With rev-vdW-DF2, we obtain for the CH2CHC(O)CHCHC adsorbate on Rh(211) a shortest bond from adsorbate C to surface Rh of 1.99 Å, a shortest bond from adsorbate O to surface Rh of 2.13 Å, a longest C-C bond length within the adsorbate of 1.47 Å and a C-O bond length within the adsorbate of 1.33 Å.